DFT results

With r²SCAN+SOC, we obtain for substitutional Mg on the Ir site (Mg(Ir)) in Cu3Au-type Ir3Nb (1 in 24) (remark: doubtful: it includes the strain energy of another functional's geometry) a substitution energy of 1.2 eV.
Calculations on Zn2MgSrGe2(11-20) surface (No. 164) (10.7 Å film) with GAM yield a work function of 3.4 eV.
Calculations on Mg substituting for Sc in ScHf2Pt2 (P4/mbm) (1 in 6) with SG4 yield a density of states within about 0.4 eV of the Fermi level of 0.851 states/eV per atom.
Calculations on Ni3MnCa2As4 (No. 21) with PBEsol yield a density of states within about 0.4 eV of the Fermi level of 0.512 states/eV per atom, a spin polarisation near the Fermi level of 3.75 % and a largest spin moment on one atom of 3.176 μB.
With PBEsol, we obtain for monoclinic BiBa2SbO6(0 1 0) surface (12.0 Å film) an ionization energy of 5.2 eV.
Calculations on substitutional Si on the Ga site (Si(Ga)) in Ga2Co2Ge (No. 164) (1 in 12) with r2SCAN yield a lattice constant a of 3.947 Å, a lattice constant c of 4.887 Å, a mean distance from the doped site to its 11 nearest neighbours of 2.606 Å and a change in volume per atom of -0.691 %.
Calculations on substitutional O on the N site (O(N)) (site 3 of 4) in W3Ta3C2N4 (No. 156) (1 in 16) with r2SCAN yield a substitution energy of 0.1 eV.
Calculations on substitutional Sb on the Ga site (Sb(Ga)) in hexagonal GaS (1 in 16) with LDA (remark: doubtful: it includes the strain energy of another functional's geometry) yield a substitution energy of 2.5 eV.